Computed values

When a surface Hf atom (bonded to 6 O; 0.8 Å below the adsorbate-free surface's top heavy atom) beside intact adsorbed pyridine on bare monoclinic HfO2(001) (coverage 0.95 per nm²) is calculated with PBEsol ΔSCF on r2SCAN+rVV10 geometries (remark: its lab check passed, but had no case like this; the surface is metastable, as it has a lower form; its calibration, in a metal, may not carry over; a bond of the surface opens; less sure for a transition metal in a compound), the Hf 4f7/2 core ionization energy (relative to the vacuum level of the surface with no adsorbate, calibrated using one experimental peak) is 21.59 eV. We ran PBEsol ΔSCF on r2SCAN+rVV10 geometries on a Hf atom (in C9H24HfN3; bonded to 3 N, and to 2 O of the surface) of the adsorbed product of the step O-H* + Hf(NEtMe)4 → O-Hf(NEtMe)3* + HNEtMe on α-cristobalite SiO2(101) slab with single (Q3) silanols at a coverage of 4.9 nm⁻² (coverage = 0.61/nm2) (remark: its lab check passed, but had no case like this; its calibration, in a metal, may not carry over; the product may have lower forms; less sure for a transition metal in a compound) and found that its Hf 4f7/2 core ionization energy (relative to the vacuum level of the surface with no adsorbate, calibrated using one experimental peak) is 20.60 eV. When a Hf atom (bonded to 4 Br, and to 4 Ru of the surface) of intact adsorbed HfBr4 on clean (0001) surface of ruthenium (coverage = 0.99/nm2) is calculated with PBEsol ΔSCF on r2SCAN+rVV10 geometries (remark: its lab check passed, but had no case like this; its calibration, in a metal, may not carry over; less sure for a transition metal in a compound), the Hf 4f7/2 binding energy (referenced to the Fermi level, calibrated to one measured line) is 15.13 eV. We ran r2SCAN ΔSCF on r2SCAN+rVV10 geometries on a Hf atom (in C9H17HfN2; bonded to 2 N and 5 C, and to N of the surface) of the adsorbed product of the step N-H* + HfCp(NMe2)3 → N-Hf(C5H5)(NMe2)2* + HNMe2 on NH2- and NH-covered beta-phase Si3N4(0001) (6.0 and 6.0 per nm², respectively) (coverage = 0.67/nm2) (remark: its lab check passed, but had no case like this; its calibration, in a metal, may not carry over; the product may have lower forms; less sure for a transition metal in a compound) and found that its Hf 4f7/2 core ionization energy (relative to the vacuum level of the surface with no adsorbate, calibrated using one experimental peak) is 19.78 eV.